DFT results

Crystal, Case, Functional, Remark, Result
clean TiN (100) facet, "reaction [C4H9S]* + W(CO)6 → [C4H9S]W(CO)5* + CO at a full inhibitor layer of butanethiol (bound by BuSH → C4H9S* + ½ H2; 5.6 per nm²), less one molecule per cell,, surface cell area 1.78 nm²", r2SCAN+rVV10, not checked against measurements; other bonds change too; the reference layer relaxed to a lower form; the separated products may be too high, energy of the separated products relative to the separated reactants 1.73 eV
reaction Al(CH3CH(CH2)CH3)3I* → Al(CH3CH(CH2)CH3)2I* + CH3CH(CH2)CH3* on Al-terminated γ-TiAl(110), -, RPBE//rev-vdW-DF2, this method puts whole depositions too far uphill, reaction energy with each species adsorbed separately -0.09 eV
bare Mo(110) slab, "reaction MoCp2H2 → C10H11Mo* + H* (by C-H scission; MoCp2H2 = bis(cyclopentadienyl)dihydridomolybdenum) at a full inhibitor layer of butanethiol (bound by BuSH → C4H9S* + ½ H2; 5.9 per nm²), less one molecule per cell,, surface cell area 1.54 nm²", r2SCAN+rVV10, "not checked against measurements; the inhibitors move aside, over an unknown barrier", adsorbed-product state energy with respect to the isolated reactants 0.29 eV
non-crystalline SiO2 with 4.1 surface OH groups per square nanometer, "reaction O-H* + MoCl5 → O-MoCl4* + HCl at a full inhibitor layer of ethanol (bound by EtOH + OH* → C2H5O* + H2O; 3.4 per nm²), surface cell area 1.45 nm²", r2SCAN+rVV10, not checked against measurements; one patch of a glass that a learned potential made; other bonds change too; the slab has a lower form, adsorbed-product state energy with respect to the isolated reactants 0.64 eV; energy of the separated products relative to the separated reactants 0.05 eV
the reaction cyclo[C(C)CCHCHCHCH]* → cyclo[C(C)CCCHCHCH]* + H* on Ru(10-15), -, optB88-vdW//rev-vdW-DF2, not checked against measurements, reaction energy with each species adsorbed separately 0.40 eV
H-terminated Si(001)-(2×1) except at the reaction site, "reaction GeCl2(g) → GeCl2* (addition to dangling bonds; the Ge atom bridges the two sites) at the two atoms of one dimer (bare Ge and bare Ge), 2.36 nm² supercell", r2SCAN+rVV10, not checked against measurements, "reaction energy with the separated reactants as the zero of energy, to the product -1.58 eV"
SiF* → F* + Si* on Rh(211), -, optB88-vdW//rev-vdW-DF2, not checked against measurements, reaction energy with each species adsorbed separately 1.00 eV
bare W(110), "reaction Mo(NtBu)2(NMe2)2 → Mo(NtBu)2(NMe2)* + NMe2* (Mo(NtBu)2(NMe2)2 = bis(tert-butylimido)bis(dimethylamido)molybdenum) at a full inhibitor layer of (dimethylamino)trimethylsilane (bound by SiMe3(NMe2) → SiC5H14N* + ½ H2; 2.0 per nm²), less one molecule per cell,, 1.48 nm² cell", rev-vdW-DF2//r2SCAN+rVV10, "not checked against measurements; the inhibitors move aside, over an unknown barrier", adsorbed-product state energy with respect to the isolated reactants -2.92 eV
monoclinic ZrO2(001) with a bridging hydroxyl coverage of 7.5 OH/nm², "reaction O-H* + O-Hf(NMe2)3* → (O)2Hf(NMe2)2* + HNMe2 (later ligand exchange; following O-H* + Hf(NMe2)4 → O-Hf(NMe2)3* + HNMe2; the grafted Hf is bonded to two O and one OH of the surface), 1.07 nm² supercell", RPBE//r2SCAN+rVV10, not checked against measurements; other bonds change too, "overall reaction energy, products separated -0.69 eV; energy change of reaction up to the adsorbed products -0.47 eV; desorption energy of the gaseous product -0.22 eV"
the reaction CH3C(CH)NC(CH3)NC(CH2)CH2* + O* → CH3C(C)NC(CH3)NC(CH2)CH2* + OH* on Cu(111), -, RPBE//rev-vdW-DF2, not checked against measurements, reaction energy with each species adsorbed separately 0.64 eV
Cl transfer from adsorbed SiClOC(CH3)(CHC(CH3)(O)) to the Si-terminated PtSi(011) surface (lattice constants b < a < c) to give SiOC(CH3)(CHC(CH3)(O))* and Cl*, -, optB88-vdW//rev-vdW-DF2, not checked against measurements, reaction energy with each species adsorbed separately 0.04 eV
a-Si3N4 with 4.3 NH2/nm² and 4.3 NH/nm², "reaction N-H* + Mo(NtBu)2(NMe2)2 → N-Mo(NtBu)2(NMe2)* + HNMe2 (Mo(NtBu)2(NMe2)2 = bis(tert-butylimido)bis(dimethylamido)molybdenum), surface cell area 2.33 nm²", ωB97M-V//r2SCAN+rVV10, not checked against measurements; its edge-sharing tetrahedra may be unusually reactive; one patch of a glass that a learned potential made; the slab has a lower form, energy of the separated products relative to the separated reactants -0.89 eV